r2SCAN meta-GGA gives BaHfS3 (Pnma) a bulk elastic modulus of 80 GPa.

r2SCAN+rVV10 predicts that β-V2O5 (P21/m) has a bulk elastic modulus of 65 GPa. In the lab, V2O5 (Pmmn) shows a bulk modulus of 50 GPa.